DFT results

When the (100) surface of LaHfNbN3 [P21/m] (5.6 Å film) is calculated with r2SCAN, the density of states within about 0.2 eV of the Fermi level is 0.453 states/eV per atom.
We ran HSE06 on the (001) face of CaCo4In6 [I-42m, #121] (14.3 Å thick film) and found that its density of states within about 0.2 eV of the Fermi level is 0.316 states/eV per atom, its spin polarisation near the Fermi level is 5.80 % and its largest spin moment on one atom is 1.971 μB.
We ran r2SCAN on the (11-20) face of V2Fe [P-3m1, #164] (8.1 Å thick film) and found that its density of states within about 0.2 eV of the Fermi level is 0.948 states/eV per atom.
When the (101) face of Ru2CuAl3 [P4/mmm, #123] (11.4 Å thick film) is calculated with r2SCAN, the density of states within about 0.2 eV of the Fermi level is 0.399 states/eV per atom.